Computed values

* PdNi₂Ti₃ in No. 123: DFT (r2SCAN) d_NN(Ti–Ni) 2.51 Å, d_NN(Ti–Pd) 2.78 Å
* AuPdNiMn in No. 119: DFT (r2SCAN) d_NN(Mn–Au) 2.71 Å, d_NN(Mn–Pd) 2.71 Å, d_NN(Ni–Pd) 2.71 Å
* InPd₄Ca in No. 216: DFT (r2SCAN) first-neighbor distance r(Pd–Pd) 2.66 Å, d_NN(Pd–In) 3.13 Å, d_NN(Ca–Pd) 3.14 Å
* YRuAl3 in Pm-3m: DFT (r2SCAN) d_NN(Ru–Al) 2.66 Å, d_NN(Y–Al) 2.96 Å
* LiBa3PtO6 in R-3c: DFT (r2SCAN) d_NN(Pt–O) 2.01 Å, d_NN(Li–O) 2.30 Å, d_NN(Ba–O) 2.63 Å
* TiV4Mo3 in P4/mmm: DFT (r2SCAN) d_NN(V–Mo) 2.64 Å, d_NN(Ti–V) 2.69 Å
* C4H10K2O12P4Zn2 in P-1: r2SCAN+rVV10 d_NN(H–O) 1.07 Å, d_NN(H–C) 1.09 Å, d_NN(P–O) 1.52 Å, d_NN(Zn–O) 1.92 Å, d_NN(K–O) 2.64 Å
* TlLaCdBr6 in P-31c: r2SCAN+rVV10 d_NN(Cd–Br) 2.78 Å, d_NN(La–Br) 2.95 Å, d_NN(Tl–Br) 3.26 Å
* Zr₇MgH₁₆ in No. 225: DFT (r2SCAN) d_NN(Mg–H) 2.06 Å, d_NN(Zr–H) 2.07 Å
* Ag2ScAlTe4 in I-4: r2SCAN+rVV10 d_NN(Al–Te) 2.62 Å, d_NN(Ag–Te) 2.78 Å, d_NN(Sc–Te) 2.79 Å
* LaMgAuAl2 in Imm2: DFT (r2SCAN) d_NN(Au–Al) 2.51 Å, d_NN(Mg–Au) 2.64 Å, d_NN(La–Al) 3.32 Å
* C₂₁H₁₄O₂S in No. 4: r2SCAN+rVV10 d_NN(C–H) 1.08 Å, d_NN(C–O) 1.22 Å, first-neighbor distance r(C–C) 1.37 Å, d_NN(C–S) 1.75 Å